Simulation summary

ordered Hf0.5ZrTi0.5SO3 (C2) was studied in CAM-B3LYP (remark: doubtful: it includes the strain energy of another functional's geometry), where its alloy formation enthalpy from the C222 parent compounds HfZr2TiO8 and HfZr2TiS8 equals 236.3 meV per atom.
Within SCAN, ordered Hf0.5ZrTi0.5S3O (C2) (remark: doubtful: it includes the strain energy of another functional's geometry) is found to have an alloy formation enthalpy from the C222 parent compounds HfZr2TiO8 and HfZr2TiS8 of 214.6 meV per atom.
ordered Hf0.25Zr0.5Ti0.25SO (C2) was studied in SCAN (remark: doubtful: it includes the strain energy of another functional's geometry), where its alloy formation enthalpy from the C222 parent compounds HfZr2TiO8 and HfZr2TiS8 equals 200.6 meV per atom.